## amorphous In-Ga oxide (In:Ga = 1:5), Ga atom (bonded to 4 O; 3.44 Å from the defect) (the higher in coupling of 2 such) at an O vacancy with one H 2.2 Å away (charge -1; as H on metal; the missing O was bonded to 3 Ga; the metals nearest to the vacant site are Ga at 1.5 Å, Ga at 1.6 Å, Ga at 2.2 Å, In at 3.2 Å and Ga at 3.4 Å)
HSE06 on r2SCAN geometries results
remark: such values missed their lab check; a learned potential made the glass; metals trap two of the electrons, and in HSE06 such forms are almost never as stable as charge +1
quadrupole coupling C_Q of ⁷¹Ga: 11.5 MHz

## Ga-Zn-O in the amorphous phase (Ga:Zn at. ratio 5:1), Ga atom (bonded to 5 O; 3.99 Å from the defect) at an O vacancy (charge +2; the missing O was bonded to 3 Ga; nearest metals Ga at 1.9 Å, Ga at 2.2 Å, Ga at 2.3 Å, Ga at 3.0 Å and Ga at 3.5 Å)
HSE06 on r2SCAN geometries results
remark: such values missed their lab check; a learned potential made the glass
quadrupole coupling C_Q of ⁷¹Ga: -11.4 MHz

## Ga-Zn-O in the amorphous phase (Ga:Zn at. ratio 2:1), Ga atom (bonded to 4 O; 3.96 Å from the defect) at an O vacancy holding one H (charge +1; as H on metal; the missing O was bonded to 2 Ga and 1 Zn; nearest metals Ga at 2.1 Å, Zn at 2.4 Å, Ga at 2.5 Å, Ga at 2.6 Å and Zn at 3.2 Å)
HSE06 on r2SCAN geometries results
remark: such values missed their lab check; a learned potential made the glass
quadrupole coupling C_Q of ⁷¹Ga: 9.6 MHz

## In-Ga-O in the amorphous phase (In:Ga at. ratio 2:1), Ga atom (neighbours O at 1.84, 1.88, 1.98 and 2.04 Å; H at 1.77 Å; nearest metal In at 3.30 Å; 1.77 Å from the defect) at an O vacancy holding one H (charge +1; as H on metal; the missing O was bonded to 1 In and 2 Ga; nearest metals Ga at 1.8 Å, Ga at 2.0 Å, In at 2.6 Å, In at 3.3 Å and In at 3.3 Å)
DFT-r2SCAN results
remark: such values missed their lab check; a learned potential made the glass
quadrupole coupling C_Q of ⁷¹Ga: 11.7 MHz
field-gradient asymmetry η: 0.65